Computed values

r²SCAN run on Ti3Ir2O10 in Pmma, #51 finished: density = 7.24 g/cm³, energy above competing phases = 28 meV/atom, cohesive energy = 6.13 eV/atom, states at Fermi level = 0.20 per eV per atom
r²SCAN+rVV10 run on KInTe2 in I4/mcm, #140 finished: density = 4.99 g/cm³, energy above competing phases = -91 meV/atom, cohesive energy = 3.01 eV/atom
r²SCAN+rVV10 run on Na8Au2Te5Cl30 in P-1 finished: density = 3.18 g/cm³, cohesive energy = 2.73 eV/atom
r²SCAN run on Ag3Mg2TaO6 in C2/m, #12 finished: density = 7.01 g/cm³, energy above competing phases = -28 meV/atom, cohesive energy = 5.09 eV/atom
r²SCAN run on Ti3TaNbC4N in Cm, #8 finished: density = 7.61 g/cm³, energy above competing phases = 20 meV/atom, cohesive energy = 7.44 eV/atom, states at Fermi level = 0.28 per eV per atom
r²SCAN run on WOs2Ir in Cmcm, #63 finished: density = 21.76 g/cm³, energy above competing phases = -21 meV/atom, cohesive energy = 8.05 eV/atom, states at Fermi level = 0.44 per eV per atom
r²SCAN run on BeCdGe2As4 in Pc finished: density = 5.24 g/cm³, energy above competing phases = 35 meV/atom, cohesive energy = 3.17 eV/atom
r²SCAN+rVV10 run on Sr2BiInS5 in Cmc21, #36 finished: density = 4.88 g/cm³, energy above competing phases = -1 meV/atom, cohesive energy = 4.19 eV/atom
r²SCAN run on Y3InAs2Te2 in R3m, #160 finished: density = 5.57 g/cm³, energy above competing phases = 113 meV/atom, cohesive energy = 4.52 eV/atom, states at Fermi level = 0.08 per eV per atom
r²SCAN+rVV10 run on NaSrSc2Zn6 in R3m, #160 finished: density = 4.46 g/cm³, energy above competing phases = 73 meV/atom, cohesive energy = 2.43 eV/atom, states at Fermi level = 0.56 per eV per atom
r²SCAN run on Ba2Zr9C6Bi4 in R-3 finished: density = 7.39 g/cm³, energy above competing phases = 19 meV/atom, cohesive energy = 6.14 eV/atom, states at Fermi level = 0.30 per eV per atom
r²SCAN run on ScGe4 in Cmcm, no spin finished: density = 6.00 g/cm³, cohesive energy = 4.10 eV/atom, states at Fermi level = 0.359 per eV per atom
r²SCAN+rVV10 run on MnIn15Te7Se16Cl in Cm, #8 finished: density = 4.87 g/cm³, cohesive energy = 3.24 eV/atom
r²SCAN+rVV10 run on La4BiAs3 in I4/mmm finished: density = 6.58 g/cm³, energy above competing phases = 47 meV/atom, cohesive energy = 5.24 eV/atom, states at Fermi level = 0.04 per eV per atom
r²SCAN run on Sc3Zr2B8Bi2 in P-6m2, #187 finished: density = 6.53 g/cm³, energy above competing phases = 85 meV/atom, cohesive energy = 5.99 eV/atom, states at Fermi level = 0.32 per eV per atom
r²SCAN+rVV10 run on TlBi2 in P6/mmm finished: density = 11.03 g/cm³, energy above competing phases = 17 meV/atom, cohesive energy = 2.48 eV/atom, states at Fermi level = 0.46 per eV per atom
r²SCAN+rVV10 run on K2Bi(BO3)(CO3) in R-3m, #166 finished: density = 4.31 g/cm³, energy above competing phases = 34 meV/atom, cohesive energy = 5.17 eV/atom
r²SCAN run on TlCaVO4 in Pnma finished: density = 5.77 g/cm³, energy above competing phases = 18 meV/atom, cohesive energy = 5.43 eV/atom
r²SCAN run on Hf7Pd35Te12 in C2/m, #12 finished: density = 9.52 g/cm³, energy above competing phases = 32 meV/atom, cohesive energy = 4.60 eV/atom, states at Fermi level = 0.44 per eV per atom
r²SCAN+rVV10 run on MgZr3Bi2 in P4/nmm, #129 finished: density = 8.27 g/cm³, energy above competing phases = 16 meV/atom, cohesive energy = 4.57 eV/atom, states at Fermi level = 0.39 per eV per atom
r²SCAN+rVV10 run on indium monotelluride in P-6m2, #187 finished: density = 5.63 g/cm³, energy above competing phases = -41 meV/atom, cohesive energy = 3.01 eV/atom; vs measured: InTe (tetragonal, I4/mcm): density 6.29 g/cm³
r²SCAN run on Li2TiBr2Cl4 in P42/mnm, #136 finished: density = 2.89 g/cm³, energy above competing phases = 49 meV/atom, cohesive energy = 3.51 eV/atom
r²SCAN run on RuPd7Si4 in P-43m, #215 finished: density = 8.75 g/cm³, energy above competing phases = 11 meV/atom, cohesive energy = 5.12 eV/atom, states at Fermi level = 0.22 per eV per atom
r²SCAN+rVV10 run on Hg2TeSe in R3m finished: density = 7.92 g/cm³, energy above competing phases = 28 meV/atom, cohesive energy = 1.85 eV/atom, states at Fermi level = 0.02 per eV per atom
r²SCAN run on alpha-germanium monoselenide finished: density = 5.08 g/cm³, energy above competing phases = 36 meV/atom, cohesive energy = 3.41 eV/atom; vs measured: density 5.6 g/cm³, cohesive energy 642 kJ/mol (heats of formation)
r²SCAN+rVV10 run on MgCdS2 in R-3m, #166 finished: density = 4.43 g/cm³, energy above competing phases = 40 meV/atom, cohesive energy = 3.53 eV/atom
r²SCAN run on W3Se5S in Cmc21, #36 finished: density = 8.46 g/cm³, energy above competing phases = 1 meV/atom, cohesive energy = 5.05 eV/atom
r²SCAN+rVV10 run on KBaBi(BO3)2 in C2/m, #12 finished: density = 5.34 g/cm³, energy above competing phases = 33 meV/atom, cohesive energy = 5.63 eV/atom
r²SCAN run on LiSc2Te4 in R-3m, #166 finished: density = 5.04 g/cm³, energy above competing phases = 77 meV/atom, cohesive energy = 3.90 eV/atom, states at Fermi level = 0.35 per eV per atom
r²SCAN run on ZrOsTe in F-43m, #216 finished: density = 10.73 g/cm³, energy above competing phases = 196 meV/atom, cohesive energy = 5.91 eV/atom
r²SCAN run on InGa2AlO6 in P21/m finished: density = 5.64 g/cm³, energy above competing phases = 29 meV/atom, cohesive energy = 5.18 eV/atom
r²SCAN+rVV10 run on CsK3Mg4F12 in Cmcm, #63 finished: density = 3.60 g/cm³, energy above competing phases = 17 meV/atom, cohesive energy = 4.66 eV/atom